When C₄CoHgN₄Se₄ [I-4, no. 82] is calculated with DFT-r2SCAN, the electric field gradient (EFG) Vzz at nitrogen nuclei is -3.49 ×10²¹ V/m², the N quadrupolar asymmetry parameter ηQ is 0.46, the size of the N NMR quadrupolar coupling CQ is 1.72 MHz, the highest ν_NQR(N) is 1.49 MHz, the electric field gradient (EFG) Vzz at selenium nuclei is 52.3 ×10²¹ V/m² and the Se quadrupolar asymmetry parameter ηQ is 0.65. We ran DFT-r2SCAN on AlCr₂Se₄ [Fd-3m, no. 227] and found that its unscreened plasma frequency is 2.22 eV, its rms band velocity at the Fermi level is 3.49 ×10⁵ m/s, its ρ0λ product is 37.1 ×10⁻¹⁶ Ω m² and its current spin polarisation P is 82 %. We ran r2SCAN+rVV10 on GeNa₂Se₃ [P2₁/c, no. 14] and found that its B/G is 1.94, its speed of longitudinal sound waves is 2.96 km s⁻¹, its transverse acoustic velocity is 1.64 km s⁻¹, its vm is 1.83 km s⁻¹, its Debye temperature is 184 K and its κ_min is 0.40 W/(m K). When CaP [P-62m, no. 189] is calculated with DFT-r2SCAN, the 3p orbital population per P atom (occupied states) is 4.5 and the barycentre of the filled part of the P 3p band referenced to the valence band edge Ev is -2.57 eV. When Bi₃In₂Sr₂ [C2/m, no. 12] is calculated with r2SCAN+rVV10, the average QTAIM atomic volume of Sr is 22.0 Å3, the average QTAIM atomic volume of In is 29.5 Å3 and the average QTAIM atomic volume of Bi is 46.1 Å3. When Ir₈ScY₃ [R3m, no. 160] is calculated with DFT-r2SCAN, the CIE 1976 lightness is 86, the a* value is 3, the b* coordinate in CIELAB colour space is -2 and the C* (CIELAB color) is 3. When CoCs₅O₅RbZn [Cm, no. 8] is calculated with DFT-HSE06, the calculated minimum direct band gap is 2.63 eV. We ran DFT-r2SCAN on WIr2Pt [Ama2] and found that its electric field gradient (EFG) Vzz at tungsten nuclei is -6.77 ×10²¹ V/m² and its W quadrupolar asymmetry parameter ηQ is 0.42. When Ca₆GaIn [I4/mmm, no. 139] is calculated with DFT-r2SCAN (remark: metallic, and in good metals electrons carry most of the heat), the B/G is 1.50, the speed of longitudinal sound waves is 4.27 km s⁻¹, the transverse acoustic velocity is 2.53 km s⁻¹, the vm is 2.81 km s⁻¹, the Debye temperature is 256 K and the κ_min is 0.49 W/(m K). When Y3Mg3Ir2Al [P-62m] is calculated with DFT-r2SCAN, the electric field gradient (EFG) Vzz at yttrium nuclei is 5.39 ×10²¹ V/m², the Y quadrupolar asymmetry parameter ηQ is 0.81, the electric field gradient (EFG) Vzz at magnesium nuclei is 0.56 ×10²¹ V/m², the Mg quadrupolar asymmetry parameter ηQ is 1, the size of the Mg NMR quadrupolar coupling CQ is 2.70 MHz and the highest ν_NQR(Mg) is 0.714 MHz. We ran r2SCAN+rVV10 on Ag₅Cl₁₂Hg [P-1, no. 2] and found that its average QTAIM charge of Ag is 0.84 e, its average QTAIM charge of Hg is 0.93 e and its average QTAIM charge of Cl is -0.43 e. When Fe₂GaZr [Pmma, no. 51] is calculated with DFT-r2SCAN, the Fe 3d projected DOS at the Fermi level (states/eV per Fe atom) is 0.53, the Zr 4d projected DOS at the Fermi level (states/eV per Zr atom) is 0.70, the Ga 4s projected DOS at the Fermi level (states/eV per Ga atom) is 0.036 and the Ga 4p projected DOS at the Fermi level (states/eV per Ga atom) is 0.26. We ran DFT-HSE06 on C₄H₁₆N₁₀O₆Se [P-1, no. 2] and found that its calculated VBM–CBM gap is 4.41 eV. We ran DFT-HSE06 on AgNi₄S₈ [F-43m, no. 216] and found that its highest Ni on-site moment magnitude within atom-centered spheres is 0.65 μB and its highest S on-site moment magnitude within atom-centered spheres is 0.18 μB. When WMoC [P21/c] is calculated with DFT-r2SCAN, the 5d orbital population per W atom (occupied states) is 4.8, the centre of gravity of the occupied W 5d states with respect to the Fermi energy is -3.82 eV, the 4d orbital population per Mo atom (occupied states) is 5.1, the centre of gravity of the occupied Mo 4d states with respect to the Fermi energy is -3.54 eV, the 2p orbital population per C atom (occupied states) is 3.2 and the centre of gravity of the occupied C 2p states with respect to the Fermi energy is -5.86 eV. We ran DFT-r2SCAN on Na₄NpS₈Y₃ [R-3m, no. 166] and found that its m* of holes parallel to the (001) plane is 1.4 m0.